Computed values

crystal  symmetry  case  functional  surface energy [J m-2]
CrO4Ta  I41md  (100) surface  r²SCAN  1.15
Lu3AlO6  R-3  (11-23) surface  GGA-PBEsol  1.40
In5Sb3SnTe  P1  (203) surface  r2SCAN+rVV10  0.53
As2Fe4Hf  P42/mnm  (210) surface  r²SCAN  1.37